First-principles data

With r2SCAN+U+rVV10, we obtain for Cu(IO3)2 in P21 a calculated electronic band gap of 2.21 eV.

Calculations on Th₅AsS₄ in No. 71 with the RPA on the bulk modulus (on r2SCAN's orbitals) yield a B_RPA of 127 GPa.

With r2SCAN+U, we obtain for Bi2Fe2Al2O9 in Pbam a mean atomic volume of 13.0 Å³ per atom.

Calculations on XA-type CoFe₂Si with r2SCAN yield a mean atomic volume of 10.8 Å³ per atom.

Calculations on RbMgCl3 in P63/mmc with r2SCAN+U yield a crystallographic density Dx of 2.69 g/cc and an E_compound − E_competing phases of -7 meV/atom. Measurements on RbMgCl3 (6H, P63/mmc) find a density of 2.77 g/cm³ (single crystal).

With r2SCAN, we obtain for the GaCu₂LaGe(112) surface in No. 129 a work function Φ of 3.75 eV.

Calculations on Al₃FeSc₂Ca₂ in No. 123 with r2SCAN yield a net magnetization of 0.30 μB/atom.

Calculations on the NbCr₃S₈(10-17) surface in No. 166 with r2SCAN yield a γ_surf of 0.42 J m-2.